abstraction Nb(CH3)3Cl2(g) + CH3(g) → Nb(CH3)3Cl(g) + CH3Cl(g) by transition-state theory with Eckart tunneling on r²SCAN-D4//ωB97X-D3(BJ) (remark: not checked against measurements) -> log10(k∞/cm³ molecule⁻¹ s⁻¹) at 100 °C -19.4, log10(k∞/cm³ molecule⁻¹ s⁻¹) at 200 °C -17.9, log10(k∞/cm³ molecule⁻¹ s⁻¹) at 300 °C -16.9, log10(k∞/cm³ molecule⁻¹ s⁻¹) at 400 °C -16.2
Ru(0001), with a full layer of H in fcc hollows, N atom (in a molecule with no bond to the surface; bonded to N and C) of intact adsorbed benzotriazole, coverage 0.99 per nm² by RPBE ΔSCF on r²SCAN+rVV10 geometries (remark: its lab check passed, but had no case like this; a charge-transfer final state, so the main line may lie higher) -> binding energy of the N 1s photoemission line (zero at the Fermi level, calibrated using one measured line) 398.70 eV
otherwise H-covered Ge(001)-2×1, reaction P(SiH3)3(g) → P(SiH3)2* + SiH3* (dissociative adsorption) at the two atoms of one dimer (bare Ge and bare Ge), 2.56 nm² cell by transition-state theory on rev-vdW-DF2//r²SCAN+rVV10 (remark: r2SCAN+rVV10 missed its lab check on barriers) -> log10(rate/s⁻¹) per free site from the gas at 1 Torr, 300 °C 4.6, log10(rate/s⁻¹) per free site from the gas at 1 Torr, 400 °C 3.9, log10(rate/s⁻¹) per free site from the gas at 1 Torr, 500 °C 3.4, log10 of the surface reaction rate constant in s⁻¹, starting from the adsorbed state, at 300 °C 7.2, log10 of the surface reaction rate constant in s⁻¹, starting from the adsorbed state, at 400 °C 8.0, log10 of the surface reaction rate constant in s⁻¹, starting from the adsorbed state, at 500 °C 8.6
gas-phase dissociative electron attachment e⁻ + LaEt2(NH2) → LaEt2⁻ (rearranged) + NH2 by r²SCAN-D4//ωB97X-D3(BJ) (remark: not checked against measurements) -> thermodynamic threshold energy at 0 K 3.33 eV
Co (P6_3/mmc, #194), under isotropic tensile stress by PBEsol -> lowest vibrational frequency of a small supercell at 4% average linear strain (rigid translations removed, imaginary shown as negative) 2.84 THz, lowest vibrational frequency of a small supercell at 6% average linear strain (rigid translations removed, imaginary shown as negative) 1.29 THz
baddeleyite (ZrO2), S_O center, charge +1, spin 1/2, on the O site with 3 Zr at a mean 2.09 Å, about C1 symmetry, nucleus: Zr with 6 O at 2.06 to 2.27 Å and 1 S at 2.45 Å, 2.45 Å from the atom with the most spin by r²SCAN on HSE06 geometries (remark: this charge is never the stable one) -> net spin within the atom's Voronoi cell 0.013 electrons
Pt(111) clean surface, reaction TaCl5 → TaCl4* + Cl* (dissociative adsorption), surface cell area 1.07 nm² by r²SCAN+rVV10 (remark: its electronic state is in doubt) -> TS bond length of the Ta–Cl bond that is cleaved 3.28 Å, lower bound on the imaginary vibrational wavenumber of the transition state 60 cm^-1
θ-TaN(0001), with a full layer of NH in the places of the next N, reaction N-Ta(NtBu)(NEt2)2* + H → N-Ta(NtBu)(NEt2)* + HNEt2 (ligand's removal by a hydrogen atom; following N-H* + Ta(NtBu)(NEt2)3 → N-Ta(NtBu)(NEt2)2* + HNEt2; the grafted Ta is bonded to one N of the surface), surface cell area 0.89 nm² by r²SCAN+rVV10 (remark: not checked against measurements; its electronic state is in doubt) -> ΔE_ads before reaction (negative if bound) -1.16 eV, energy change on going from the separated reactants to the separated products -2.21 eV, reaction energy at the most stable site found, from separated reactants to separated products -2.26 eV, E_rxn with the gaseous product still adsorbed, relative to the separated reactants -3.12 eV, desorption energy of the gaseous product 0.91 eV
clean AlN(10-10) surface, ordered monolayer of the thiol C12H23F3S (R-SH → RS* + H*, R = 12,12,12-trifluorododecyl, H* on a surface anion), 2-molecule cell, 4.32 molecules/nm² by optB88-vdW on rev-vdW-DF2 geometries (remark: this kind of calculation missed its lab check; such changes were mostly too negative) -> surface-dipole contribution to the work function change on coating (vacuum-level step, no band bending) 1.41 eV
ZrHfO4 (Pc, #7), Y_Zr center, net magnetization 1 μB (q = 0), 0 μB (q = -1) by r2SCAN (remark: the same atoms are lower as another defect; from an extrapolated curve; such values missed their lab check) -> Franck–Condon relaxation energy in charge state 0 after a vertical transition from charge state -1 0.71 eV, electron–phonon coupling strength (Huang–Rhys factor) in charge state 0, from the geometry of charge state -1 23
Fe at the Σ11 (113)[1-10] symmetric tilt grain boundary of fcc Cu, Γ = 1/0.85 atoms/nm² by r2SCAN (remark: this method missed its lab check) -> ΔE_seg for the most stable segregation site, bulk Cu substitutional reference (negative = attractive) -0.03 eV
cuprite Cu2O, H_i center, overall spin moment 0 μB when the defect charge is +1, 1 μB when it is 0, metastable arrangement when it is 0 by DD-r²SCAN + one-dimensional multiphonon theory with HSE06 coupling (remark: one vibration describes it poorly; such values missed their lab check badly, and real capture can be far faster) -> σp(T = 300 K) for direct multiphonon capture of a hole at a defect of charge 0 3.6e-23 cm²
amorphous gallium-zinc oxide (5:1 Ga:Zn), interstitial H (charge 0; as H on metal; nearest metals Ga at 2.0 Å, Ga at 2.1 Å, Ga at 2.3 Å, Ga at 2.5 Å and Ga at 3.0 Å) by HSE06 (remark: not checked against measurements; a learned potential made the glass) -> formation energy of this charge state above the mean of its two neighbours, positive if never stable, hydride only at -1 2.31 eV
C (Fd-3m), Co on C's site, charge -2, spin 3/2, about Td symmetry, nucleus: C with 4 C at 1.49 to 1.56 Å, 2.56 Å from the atom with the most spin, mean of 12 alike by r²SCAN on HSE06 geometries (remark: in a test radical the isotropic part was over 25% off the all-electron value) -> carbon-13 contact hyperfine coupling -0.06 MHz, ¹³C anisotropic hyperfine parameter b (A∥ = a + 2b) 0.79 MHz
hexagonal GaN, Ge_Ga-F_N associate, net magnetization 0 μB (q = +3), 1 μB (q = +2) by r2SCAN (remark: one charge is never the lowest (negative U); the pair isn't bound at some charges; one vibration describes it poorly; from an extrapolated curve; such values missed their lab check) -> electron–phonon coupling strength (Huang–Rhys factor) in charge state +2, from the geometry of charge state +3 46
amorphous gallium-zinc oxide (1:5 Ga:Zn), O atom (bonded to 4 Zn; 2.70 Å from the defect) at an O vacancy holding one H (charge -1; as H on metal; the missing O was bonded to 1 Ga and 2 Zn; nearest metals Ga at 1.5 Å, Zn at 1.5 Å, Zn at 1.9 Å, Zn at 3.1 Å and Zn at 3.2 Å) by LAK on r²SCAN geometries (remark: such values missed their lab check; a learned potential made the glass; it may ionize in a larger cell; metals trap two of the electrons, and in HSE06 such forms are almost never as stable as charge +1) -> ¹⁷O quadrupolar coupling constant C_Q 1.96 MHz
4H-SiC (P6_3mc, #186), P_C-Mg_Si associate, on the quasi-cubic site of C and the quasi-cubic site of Si, net spin 2 μB at charge +1 and 1 μB at charge 0 by HSE06 (remark: the spin is unsure; such values missed their lab check) -> full width at half maximum of the emission band at 0 K for electron capture at charge +1 0.38 eV
reaction Mo(CH2CHCH2)Cp(CO)2* → Mo(cyclo[CCHCHCHCH])(CH2CHCH2)(CO)2* + H* on Mo(110) precovered with 11.4 O per nm², 1.75 nm² surface supercell by RPBE//rev-vdW-DF2 (remark: the layer rearranges into a higher form than its reference, and a lower one may exist; the layer has a lower arrangement that the search missed; the reactant is unbound in this method, so this means little) -> intrinsic activation energy of the surface step, from the adsorbed reactant 1.82 eV
tetragonal P42/nmc HfO2 with Al substituting 12.5% of the cation sites and charge-compensating vacancies on 3.12% of the O sites, epitaxially strained to the (111) plane of the polar phase at -2% biaxial strain, in its own lowest-energy orientation, single Hf28Al4O62 SQS by LDA (remark: the same calculation in r2SCAN+rVV10 missed its lab check; a more distorted form of the stress-free polar phase is lower; the tetragonal cell is distorted, and is tetragonal only on average) -> energy relative to the polar o-phase (Pca2_1) film -73.9 meV per formula unit
SiF4 on fluorinated bixbyite Y2O3(111) (3.1 bridging F/nm²), molecular adsorption, coverage 0.52 nm⁻² by r²SCAN+rVV10 (remark: not checked against measurements) -> adsorption energy, defined as E(adsorbate/surface) − E(surface) − E(free adsorbate) -2.23 eV
homogeneous gas reaction in which TaBr5 and GeH4 swap ligands to yield TaHBr4 and GeH3Br by transition-state theory with Eckart tunneling on PBE0-D3(BJ)//ωB97X-D3(BJ) (remark: not checked against measurements) -> log10(k∞/cm³ molecule⁻¹ s⁻¹) at 100 °C -24.0, log10(k∞/cm³ molecule⁻¹ s⁻¹) at 200 °C -21.8, log10(k∞/cm³ molecule⁻¹ s⁻¹) at 300 °C -20.2, log10(k∞/cm³ molecule⁻¹ s⁻¹) at 400 °C -19.2
Mn transport along the coincidence interface of Rh(111) with α-Al2O3(0001), Al-terminated, near-coincidence 3:1 cell, rotated through 30°, Al2O3 layer under -2.2% and -2.2% in-plane strain by r2SCAN (remark: this method missed its lab check; an idealized interface; the cell's two interfaces act on each other across the thin layer) -> diffusion activation energy along [-101], including any defect formation 2.64 eV, diffusion activation energy along [1-21], including any defect formation 2.64 eV, activation energy in the easiest direction minus the bulk value -0.97 eV, segregation-corrected activation energy difference, Qgb + E_seg − Q_bulk (easiest direction) -1.22 eV
amorphous InGaZnO4, Ga atom (bonded to 4 O; to 5 O without the defect; 3.93 Å from the defect) at an O vacancy with one H 2.3 Å away (charge -1; as H on metal; the missing O was bonded to 3 In and 1 Ga; the metals nearest to the vacant site are In at 1.9 Å, In at 1.9 Å, Ga at 2.1 Å, In at 2.6 Å and Ga at 3.6 Å) by LAK on r²SCAN geometries (remark: such values missed their lab check; a learned potential made the glass; it may ionize in a larger cell; metals trap two of the electrons, and in HSE06 such forms are almost never as stable as charge +1) -> ⁷¹Ga quadrupole coupling constant (C_Q) 19.5 MHz
wurtzite-structured ZnO(0001) thin film with hafnium (0001) top and bottom electrodes shorted together, film of 8 cation planes, hcp Hf strained in-plane to the film, one polarization domain by r²SCAN+rVV10 (remark: not checked against measurements; an interface reacted; a band edge is near the Fermi level in r2SCAN+rVV10, so carriers may spill into the film) -> bulk-normalized out-of-plane polarization at the film's midplane 101 %
amorphous Si52N56H16 (a model of Si-rich SiN:H at 13 at.% H concentration), one He atom, most favorable site in one cell, center to nearest glass atom 2.15 Å before insertion, shortest contact after insertion 2.19 Å for He–H by rev-vdW-DF2 on r²SCAN+rVV10 geometries (remark: not checked against measurements; the glass is a bond-switching model) -> gas insertion energy E_ins (w.r.t. the free gas, negative for binding) 0.00 eV
reaction Rh(EtCp)(cod)* → Rh(cod)* + (EtCp)* on Rh(111) precovered with 10.2 H per nm², 1.57 nm² cell, cod: 1,5-cyclooctadiene by rev-vdW-DF2 (remark: this method missed its lab check on clean surfaces' barriers; the path may rise further; any barrier to entering the layer is left out; only an estimate, as no saddle converged) -> ETS relative to the gas-phase reactant -0.97 eV
H interstitial in an amorphous In-Sc mixed oxide (In:Sc = 5:1 by moles of metal), hydroxyl O bridging two In at 2.21 and 2.34 Å and one Sc at 2.25 Å, 1.73 Å between H and the next-closest O, defect in the +1 state by r2SCAN (remark: a learned potential made the glass; this method's wavenumbers just missed their lab check) -> harmonic O-H stretching frequency 3290 cm^-1, r(O–H) 0.984 Å, Bader charge of the hydrogen atom 0.59 e
Ti (P6_3/mmc, #194), close-packed steps (A and B in turn) on the (0001) surface, unreconstructed monolayer-high steps modeled by a (0 1 -1 11) vicinal slab with 13.8 Å terraces, mean value for the two steps that alternate, site-averaged over Ti having 7 neighbors within a radius of 3.41 Å by PBEsol -> displacement u⊥ from the bulk lattice site (normal to the vicinal plane, positive outwards) -0.25 Å, average bond length change relative to bulk -3.0 %, εd − EF (occupied states only) -1.00 eV
gas-phase electron-impact cleavage of TiCl3(Me-amd) into TiCl3⁺ plus neutral dimethylacetamidinate with 2 e⁻ in the final state, Me-amd: N,N'-dimethylacetamidinato by B2GP-PLYP-D3(BJ)//ωB97X-D3(BJ) (remark: not checked against measurements) -> thermodynamic threshold energy at 0 K 12.69 eV
anatase (TiO2), Al_Ti center, net magnetization 2 μB (q = +1), 1 μB (q = 0) by r2SCAN (remark: the same atoms are lower as another defect; one charge would lose its carrier to a band; the host also self-traps holes; such energies were too low in their lab check) -> vertical photoionisation energy for hole release from charge state +1 0.86 eV
In diffusion along the coincidence interface of Ir(111) with O-terminated α-quartz SiO2(0001), matched at 13:4 surface cells, rotated by 13.9°, SiO2 strained by -0.4% and -0.4% by RPBE (remark: the same calculation in r2SCAN missed its lab check; an idealized interface) -> energy of substitutional In relative to the lowest-energy In configuration there 0.01 eV, substitutional indium–iridium vacancy pair energy relative to the most stable indium state there 0.00 eV
amorphous In-Zn oxide (In:Zn = 1:3), O atom (of a hydroxyl; neighbours Zn at 1.91 Å (which has 4 O), In at 2.16 Å (5 O), In at 2.17 Å (6 O); H at 1.073 Å; 1.07 Å from the defect) at interstitial H (charge +1; as a hydroxyl; nearest metals Zn at 2.4 Å, Zn at 2.5 Å, In at 2.6 Å, In at 2.7 Å and In at 2.7 Å) by LAK with a full core hole on r²SCAN geometries (remark: such values missed their lab check; a learned potential made the glass) -> defect-induced shift of the same atom's O K-edge onset 1.72 eV, centre-of-gravity shift of the O K-edge absorption spectrum with respect to the same atom in the defect-free cell 1.40 eV